Calculated properties

wurtzite GeSi (space group P63mc) (carriers: holes, level: full, length: 16, thickness: 5, oxide: 1, gates: 2, supply: 0.7, off: -8) was studied in PBEsol, with HSE06's band energies, where its longitudinal hole mobility μ_p in the channel equals 5650 cm2/V·s.